Simulation summary

r2SCAN with spin–orbit coupling gives holes in the valence band of monoclinic Bi2ZnF8 (space group No. 12) a maximum power factor divided by relaxation time at 300 K of 12 ×10¹⁰ W/(m K² s), a maximum power factor divided by relaxation time at 600 K of 27 ×10¹⁰ W/(m K² s) and a maximum power factor divided by relaxation time at 900 K of 36 ×10¹⁰ W/(m K² s).

HSE06 with spin–orbit coupling gives holes in BaLaAuSe2S (space group Cmcm) a maximum power factor per unit relaxation time (PF/τ) for Seebeck magnitudes ≥ 100 μV/K at 300 K of 3.9 ×10¹⁰ W/(m K² s).

HSE06 with spin–orbit coupling predicts that conduction electrons in orthorhombic SrLaAgTe2S (space group No. 63) has a maximum power factor divided by relaxation time at 300 K of 3.4 ×10¹⁰ W/(m K² s), a maximum power factor divided by relaxation time at 600 K of 10 ×10¹⁰ W/(m K² s) and a maximum power factor divided by relaxation time at 900 K of 20 ×10¹⁰ W/(m K² s).

r2SCAN with spin–orbit coupling gives holes in the valence band of orthorhombic Mg7SiN6 (space group No. 72) a maximum power factor divided by relaxation time at 300 K of 5.5 ×10¹⁰ W/(m K² s), a maximum power factor divided by relaxation time at 600 K of 13 ×10¹⁰ W/(m K² s) and a maximum power factor divided by relaxation time at 900 K of 19 ×10¹⁰ W/(m K² s).

HSE06 with spin–orbit coupling predicts that holes in the valence band of tetragonal AlPO4 (space group No. 82) (remark: The holes are so heavy that they may hop rather than move in bands, which the calculation assumes) has a maximum power factor divided by relaxation time at 300 K of 15 ×10¹⁰ W/(m K² s), a maximum power factor divided by relaxation time at 600 K of 25 ×10¹⁰ W/(m K² s) and a maximum power factor divided by relaxation time at 900 K of 25 ×10¹⁰ W/(m K² s).

r2SCAN with spin–orbit coupling predicts that electrons in In7GaP8 (space group F-43m) has a maximum power factor per unit relaxation time (PF/τ) for Seebeck magnitudes ≥ 100 μV/K at 900 K of 5.8 ×10¹⁰ W/(m K² s).

HSE06 with spin–orbit coupling predicts that conduction electrons in monoclinic Sr6Y2Ga4O15 (space group No. 5) has a maximum power factor divided by relaxation time at 300 K of 2.6 ×10¹⁰ W/(m K² s), a maximum power factor divided by relaxation time at 600 K of 7.2 ×10¹⁰ W/(m K² s) and a maximum power factor divided by relaxation time at 900 K of 13 ×10¹⁰ W/(m K² s).

r2SCAN with spin–orbit coupling gives holes in the valence band of rhombohedral ScCl3 (space group No. 148) a maximum power factor divided by relaxation time at 300 K of 8.8 ×10¹⁰ W/(m K² s), a maximum power factor divided by relaxation time at 600 K of 18 ×10¹⁰ W/(m K² s) and a maximum power factor divided by relaxation time at 900 K of 24 ×10¹⁰ W/(m K² s).

HSE06 with spin–orbit coupling gives conduction electrons in åkermanite (Ca2MgSi2O7) a maximum power factor divided by relaxation time at 300 K of 2.9 ×10¹⁰ W/(m K² s), a maximum power factor divided by relaxation time at 600 K of 8.0 ×10¹⁰ W/(m K² s) and a maximum power factor divided by relaxation time at 900 K of 14 ×10¹⁰ W/(m K² s).

HSE06 with spin–orbit coupling gives conduction electrons in monoclinic BaPt2P3 (space group No. 14) a maximum power factor divided by relaxation time at 300 K of 9.1 ×10¹⁰ W/(m K² s), a maximum power factor divided by relaxation time at 600 K of 23 ×10¹⁰ W/(m K² s) and a maximum power factor divided by relaxation time at 900 K of 33 ×10¹⁰ W/(m K² s).

r2SCAN with spin–orbit coupling gives holes in SrTa2O6 (space group Pnma) (remark: The holes are so heavy that they may hop rather than move in bands, which the calculation assumes) a maximum power factor divided by relaxation time at 300 K of 12 ×10¹⁰ W/(m K² s), a maximum power factor divided by relaxation time at 600 K of 13 ×10¹⁰ W/(m K² s) and a maximum power factor divided by relaxation time at 900 K of 14 ×10¹⁰ W/(m K² s).

r2SCAN with spin–orbit coupling gives conduction electrons in rhombohedral KYO2 (space group No. 166) a maximum power factor divided by relaxation time at 300 K of 12 ×10¹⁰ W/(m K² s), a maximum power factor divided by relaxation time at 600 K of 33 ×10¹⁰ W/(m K² s) and a maximum power factor divided by relaxation time at 900 K of 60 ×10¹⁰ W/(m K² s).